First-principles data

Calculations on the (101) surface of Pt2Ni3 (I4/mmm) (5.3 Å film) with DFT-r2SCAN yield a nearest-neighbor distance averaged over all atoms of 2.417 Å, a vertical distance between the film's topmost and bottommost nuclei of 4.435 Å and a shortest interatomic distance of 2.283 Å.
With DFT-r2SCAN, we obtain for the (110) surface of ZrTiFe2 (P4/mmm) (6.4 Å film) (remark: doubtful) a nearest-neighbor distance averaged over all atoms of 2.605 Å, a vertical distance between the film's topmost and bottommost nuclei of 4.881 Å and a shortest interatomic distance of 2.552 Å.
With DFT-r2SCAN, we obtain for MnSn(101̄1) (P6/mmm) (thickness t = 4.2 Å) a nearest-neighbor distance averaged over all atoms of 2.695 Å, a vertical distance between the film's topmost and bottommost nuclei of 3.123 Å and a shortest interatomic distance of 2.666 Å.
With DFT-HSE06, we obtain for the (100) facet of silver aluminium telluride (AgAlTe₂) (Pmn2₁) (thickness t = 8.8 Å) a nearest-neighbor distance averaged over all atoms of 2.607 Å, a vertical distance between the film's topmost and bottommost nuclei of 7.811 Å and a shortest interatomic distance of 2.498 Å.
Calculations on WPt₃Ni(010) (C2/c) (thickness t = 13.7 Å) with DFT-r2SCAN yield a nearest-neighbor distance averaged over all atoms of 2.647 Å, a vertical distance between the film's topmost and bottommost nuclei of 12.21 Å and a shortest interatomic distance of 2.618 Å.
Calculations on the (11-20) surface of Na2ZrTeO6 (R-3) (8.3 Å film) with DFT-HSE06 yield a nearest-neighbor distance averaged over all atoms of 1.967 Å and a vertical distance between the film's topmost and bottommost nuclei of 7.713 Å.
Calculations on an atomically thin sheet of antimony monophosphide (SbP) (P1̄) (4-layer stack) with r2SCAN+D3(BJ) yield a nearest-neighbor distance averaged over all atoms of 2.391 Å, a thickness excluding van der Waals radii of 18.91 Å and a mean interlayer distance of 5.398 Å.
Calculations on LaPdGeP(100) (P4/nmm) (thickness t = 8.3 Å) with DFT-r2SCAN yield a nearest-neighbor distance averaged over all atoms of 2.501 Å, a vertical distance between the film's topmost and bottommost nuclei of 6.770 Å and a shortest interatomic distance of 2.317 Å.
Calculations on the (110) surface of MnFe5Ni4 (P4mm) (5.2 Å film) with DFT-PBEsol yield a nearest-neighbor distance averaged over all atoms of 2.428 Å, a vertical distance between the film's topmost and bottommost nuclei of 4.090 Å and a shortest interatomic distance of 2.386 Å.
Calculations on the (111) facet of cubic rubidium hexaiodopalladate(IV) (thickness t = 6.4 Å) with DFT-r2SCAN yield a nearest-neighbor distance averaged over all atoms of 2.944 Å, a vertical distance between the film's topmost and bottommost nuclei of 3.154 Å and a shortest interatomic distance of 2.711 Å.
Calculations on BaIn₄Sb₂(010) (C2/m) (thickness t = 5.1 Å) with DFT-PBEsol yield a nearest-neighbor distance averaged over all atoms of 3.044 Å, a vertical distance between the film's topmost and bottommost nuclei of 3.416 Å and a shortest interatomic distance of 2.941 Å.
With DFT-r2SCAN, we obtain for ZnIn₂SnSb₄(100) (I4̄2m) (thickness t = 16.0 Å) a nearest-neighbor distance averaged over all atoms of 2.743 Å, a vertical distance between the film's topmost and bottommost nuclei of 16.36 Å and a shortest interatomic distance of 2.662 Å.